Calculated properties

| Compound | System | Theory | Total spin population on the Hf atoms [electrons] | Total spin population on the Li atoms [electrons] | Total spin population on the O atoms [electrons] | Total spin population on the Ti atoms [electrons] |
|---|---|---|---|---|---|---|
| m-HfO2 | nearest-neighbor Ti_Hf–Li_i pair, spin-1/2 center with charge 0 and roughly C1 symmetry | HSE06 | 0.01 | 0.03 | 0.08 | 0.88 |